Simulation summary

molybdenum diselenide (MoSe2) (P31m) was studied in DD-r²SCANH with spin-orbit coupling, where its bandgap difference (lowest direct − fundamental, DD-r2SCANH) equals 0.07 eV.

Within DD-r²SCANH with spin-orbit coupling, CuAl3P2Se2 (P-4m2) is found to have a bandgap difference (lowest direct − fundamental, DD-r2SCANH) of 0.00 eV.

Within DD-r²SCANH, Ca2BN2H (Pnma) is found to have a bandgap difference (lowest direct − fundamental, DD-r2SCANH) of 0.24 eV.

the rubidium sodium thulium fluoride Rb2NaTmF6 (I4/m) was studied in DD-r²SCANH (remark: 4f levels left out), where its bandgap difference (lowest direct − fundamental, DD-r2SCANH) equals 0.00 eV.